Simulation summary

Within HSE06 on r2SCAN geometries, an In atom (bonded to 6 O at 2.11 to 2.43 Å) in amorphous In-Ga oxide (In:Ga = 3:1) (defect-free, quenched sample 1) (remark: such values missed their lab check, which had only other elements; a learned potential made the glass; the sign means little, as η is near 1) is found to have a quadrupole coupling C_Q of ¹¹⁵In of -196 MHz. Within HSE06, substitutional Li on the Zn site complexed with a vacancy on the Zn sublattice (Li_Zn–V_Zn) in zincite (ZnO) (charge -2, spin 1/2, about C1 symmetry, nucleus: Zn with 4 O at 1.95 to 1.97 Å, 1.97 Å from the atom with the most spin) is found to have a quadrupole coupling eQVzz/h of ⁶⁷Zn of 11.3 MHz, a field-gradient asymmetry η of 0.36, a net spin on the atom (in its Voronoi cell) of 0.004 electrons, a net s spin on the atom (in its PAW sphere) of -0.005 electrons, a net p spin on the atom (in its PAW sphere) of -0.007 electrons and a net d spin on the atom (in its PAW sphere) of 0.015 electrons. Within r2SCAN, a Ga atom (bonded to 5 O; 3.71 Å from the defect) at an O vacancy holding one H (charge -1; as H on metal; the missing O was bonded to 4 Ga; nearest metals Ga at 1.2 Å, Ga at 1.5 Å, Ga at 3.2 Å, Ga at 3.4 Å and Ga at 3.4 Å) in amorphous Ga2O3 (remark: such values missed their lab check; a learned potential made the glass; metals trap two of the electrons, and in HSE06 such forms are almost never as stable as charge +1) is found to have a quadrupole coupling C_Q of ⁷¹Ga of 7.1 MHz and a field-gradient asymmetry η of 0.56. the reaction H2* + I* → HI* + H* on Si-terminated TaSi2(10-12) was studied in harmonic transition-state theory on optB88-vdW//rev-vdW-DF2 (remark: the same calculation in rev-vdW-DF2 missed its lab check on barriers), where its log10 of the backward rate constant in s⁻¹ (300 °C, per site at unit coverages) equals 9.6.